Computed values

Compound, System, Functional, Remark, ΔE of dissociation at 0 K [eV]
GaO(OH)⁻(g) → Ga(OH)(g) + O⁻(g), -, ωB97M-V//ωB97X-D3(BJ), not checked against measurements, 2.84
gas-phase dissociation Si(OMe)3⁺ → Si(OMe)2 + OCH3⁺ (rearranged), -, ωB97M-V//ωB97X-D3(BJ), not checked against measurements, 3.82
the gas-phase dissociation BHFCl⁺ → BFCl⁺ + H, -, ωB97M-V//ωB97X-D3(BJ), not checked against measurements, 0.38
the gas-phase dissociation CuCp(C2H4)⁻ (rearranged) → CuCp⁻ + C2H4, -, ωB97M-V//ωB97X-D3(BJ), not checked against measurements; a structure keeps a stray imaginary mode; the ion is at best metastable; a dipole-bound anion wouldn't show in this basis, 0.70
gas-phase dissociation MoO(Me-amd)2⁻ → MoO(Me-amd)⁻ + Me-amd, "Me-amd: N,N'-dimethylacetamidinato", ωB97M-V//ωB97X-D3(BJ), not checked against measurements; a ground state's spin is unsure; the ion is at best metastable; a dipole-bound anion wouldn't show in this basis, 3.70
P⁻ + CF3 dissociation channel of gaseous P(CF3)⁻, -, ωB97M-V//ωB97X-D3(BJ), not checked against measurements, 3.82
gas-phase dissociation GaH2(NMe2)⁺ → GaH(NMe2)⁺ + H, -, ωB97M-V//ωB97X-D3(BJ), not checked against measurements, 2.16
PdCl⁻ → Cl⁻ + Pd (gas phase), -, ωB97M-V//ωB97X-D3(BJ), not checked against measurements, 1.14